DFT results

tetragonal Sc$_{2}$AgAl$_{9}$ [P4/mmm, tetragonal] by r2SCAN meta-GGA => unscreened free-carrier plasma energy ħω_p 4.84 eV, smallest principal value of unscreened ħω_p 3.98 eV, lowest bulk plasmon energy 15.37 eV, Q$_{LSP}$ (−ε′/ε″) at 633 nm 0.31, solar absorptance α$_{s}$ (opaque) 32 %, luminous transmittance of a 10 nm thick film 12 %
Ca5Au6 [Immm] by r2SCAN meta-GGA => unscreened free-carrier plasma energy ħω_p 4.30 eV, smallest principal value of unscreened ħω_p 3.96 eV, lowest bulk plasmon energy 10.62 eV, Q$_{LSP}$ (−ε′/ε″) at 633 nm 0.15, solar absorptance α$_{s}$ (opaque) 40 %, luminous transmittance of a 10 nm thick film 47 %
tetragonal Ta$_{8}$Mo [I4/mmm, tetragonal] by r2SCAN meta-GGA => unscreened free-carrier plasma energy ħω_p 6.74 eV, smallest principal value of unscreened ħω_p 6.03 eV, lowest bulk plasmon energy 22.77 eV, Q$_{LSP}$ (−ε′/ε″) at 633 nm 0.16, solar absorptance α$_{s}$ (opaque) 34 %, luminous transmittance of a 10 nm thick film 34 %
hexagonal Zr$_{5}$CuSb$_{3}$ [P6$_{3}$/mcm, hexagonal] by r2SCAN meta-GGA => unscreened free-carrier plasma energy ħω_p 2.88 eV, smallest principal value of unscreened ħω_p 2.11 eV, lowest bulk plasmon energy 17.72 eV, solar absorptance α$_{s}$ (opaque) 47 %, luminous transmittance of a 10 nm thick film 25 %, spectral width of the hyperbolic regime 0.00 eV
cubic La$_{3}$GaBr$_{3}$ [Pm$\bar{3}$m, cubic] by r2SCAN+rVV10 => unscreened free-carrier plasma energy ħω_p 2.43 eV, lowest bulk plasmon energy 11.01 eV, Q$_{LSP}$ (−ε′/ε″) at 633 nm 0.02, solar absorptance α$_{s}$ (opaque) 60 %, luminous transmittance of a 10 nm thick film 53 %, mean interband ε″ (800–2500 nm) 14
MgAg5 [C2/m] by r2SCAN meta-GGA => unscreened free-carrier plasma energy ħω_p 8.51 eV, lowest bulk plasmon energy 7.18 eV, Q$_{LSP}$ (−ε′/ε″) at 633 nm 8.1, solar absorptance α$_{s}$ (opaque) 10 %, luminous transmittance of a 10 nm thick film 56 %, spectral width of the hyperbolic regime 0.00 eV
tetragonal Mn$_{2}$Co$_{2}$RhIrAl$_{2}$ [P$\bar{4}$m2, tetragonal] by r2SCAN meta-GGA => unscreened free-carrier plasma energy ħω_p 2.33 eV, lowest bulk plasmon energy 18.12 eV, solar absorptance α$_{s}$ (opaque) 49 %, luminous transmittance of a 10 nm thick film 22 %, spectral width of the hyperbolic regime 0.00 eV, mean interband ε″ (800–2500 nm) 27
monoclinic Y$_{6}$PtAs$_{2}$Te$_{3}$ [C2/m, monoclinic] by r2SCAN+rVV10 => unscreened free-carrier plasma energy ħω_p 2.43 eV, smallest principal value of unscreened ħω_p 1.89 eV, lowest bulk plasmon energy 15.54 eV, solar absorptance α$_{s}$ (opaque) 63 %, luminous transmittance of a 10 nm thick film 57 %, spectral width of the hyperbolic regime 0.00 eV